crystal; case; functional; remark; stable charge state at the VBM of 4H-SiC [e]; stable defect charge in the n-type limit (E_F = E_CBM) of 4H-SiC [e]
V_C near the interface of SiO2 on the 4H polytype of SiC, (1-100) face; in 4H-SiC, 2.0 Å from interface 1, site coordinated by 4 Si; HSE; "one site in one model; shallow levels aren't counted; the defect moves or rebonds away from this site; includes a wider rearrangement of the stack"; 2; -2